Calculated properties

r2SCAN run on Co6Pd in R-3m, No. 166, Ni substituting for Co (site 1 of 3), 4.17% Ni finished: a = 2.540 Å, cell length c = 43.18 Å, ⟨dNN⟩ (dopant site, 12-fold coordination) = 2.504 Å, volume change per atom = -0.307 %
HSE06 run on NbW2Mo in F-43m, No. 216, (110) surface, 6.7 Å film finished: electronic density of states near the Fermi level (within about 0.2 eV) = 0.812 states/eV per atom
PBEsol run on RhPd3 in I4/mmm, No. 139 finished: electronic density of states near the Fermi level (within about 0.4 eV) = 1.624 states/eV per atom, spin polarisation near the Fermi level = -2.18 %, largest on-site spin moment = 0.430 Bohr magnetons
r2SCAN run on Sc13Ag13SO25 in R3, No. 146 finished: calculated widest band gap in the vicinity of the Fermi level = 2.504 eV, calculated electronic gap between occupied and empty levels = 2.504 eV
HSE06 run on Hf2S in P63/mmc, (11-20) surface, 5.0 Å film finished: calculated bandgap = 0.0 eV
rVV10 run on HgI2 in I41/amd, sheet, 1 layer finished: harmonic mean of the directional hole effective masses = 0.685 mₑ
r2SCAN+SOC run on La2Rh3ZnP4 in P-4m2, In substituting for Zn, 1 in 4 (remark: doubtful) finished: substitution energy E_sub = 0.7 eV
HSE06 run on Sr5Mg4Zn in P4/mmm, Hg substituting for Zn, 1 in 4 finished: electronic density of states near the Fermi level (within about 0.4 eV) = 0.738 states/eV per atom
PBEsol run on Ca2GeO4 in Fddd, In substituting for Ge, 1 in 4 finished: cell spin magnetic moment = 1 Bohr magnetons, largest on-site spin moment = 0.151 Bohr magnetons
optB88-vdW run on PdAl6Ge2 in P31m, No. 157, neutral Ge vacancy, 27-atom cell finished: electronic density of states near the Fermi level (within about 0.4 eV) = 0.289 states/eV per atom
r2SCAN run on BaCo2F6 in P-31m, Fe substituting for Co, 1 in 6 finished: cell spin magnetic moment = 19 Bohr magnetons, largest on-site spin moment = 3.593 Bohr magnetons
LDA run on CrMnSe4 in P2/m, No. 10, two-dimensional (2D) nanosheet, 2 layers finished: WF = 5.7 eV
rVV10 run on ordered GeS0.375Se0.5Te0.125 in Pm, No. 6, neutral Ge vacancy (site 4 of 8), 32-atom cell, from the pure elements finished: defect formation energy = 1.2 eV
PBEsol+SOC run on LaRh4Hg in F-43m finished: electronic density of states near the Fermi level (within about 0.4 eV) = 1.326 states/eV per atom
HSE06+D3(BJ) run on beta-arsenic tritelluride in R-3m, No. 166 finished: calculated widest band gap in the vicinity of the Fermi level = 0.466 eV, calculated electronic gap between occupied and empty levels = 0.466 eV [measured: As2Te3 (amorphous): optical gap 0.83 eV (300 K, liquid quenched)]
r2SCAN+rVV10 run on Bi2S2Te in R-3m, No. 166, two-dimensional (2D) nanosheet, 2 layers finished: conduction band minimum below the vacuum level = 4.9 eV
TASK run on YAgS2 in C2/m, No. 12, (001) surface, 12.2 Å film finished: calculated Eg^dir = 1.932 eV
LDA run on Ti3MoNi2 in P4/mmm, No. 123, neutral Ti vacancy (next to 4 Mo, 4 Ni and 6 Ti), 24-atom cell, from the pure elements (remark: doubtful: it includes the strain energy of another functional's geometry) finished: defect formation energy = 3.4 eV
r2SCAN run on Y3Ir in Pnma, No. 62, (010) surface, 9.2 Å film finished: electronic density of states near the Fermi level (within about 0.2 eV) = 1.286 states/eV per atom
PBEsol run on CeTeCl, thin (001)-oriented layer, about 8 Å thick finished: electronic density of states near the Fermi level (within about 0.2 eV) = 2.599 states/eV per atom, spin polarisation near the Fermi level = 99.76 %, largest on-site spin moment = 0.989 Bohr magnetons
PBEsol run on Ba2Au2Al6Si3 in I4mm, No. 107, Hg substituting for Al (next to 1 Al and 4 Au), 1 in 12 finished: substitution energy E_sub = 0.7 eV
MVS run on PdAg8 in I4/mmm, No. 139, (110) surface, 12.1 Å film finished: electronic density of states near the Fermi level (within about 0.2 eV) = 0.233 states/eV per atom
PBEsol run on CaCuBi in P63mc, No. 186 (remark: without LO-TO splitting) finished: highest-frequency Γ mode without LO–TO splitting = 224 cm^-1
r2SCAN run on Sc3S4 in P-1, No. 2, Cl substituting for S (4-fold site), 1 in 16 finished: electronic density of states near the Fermi level (within about 0.4 eV) = 0.348 states/eV per atom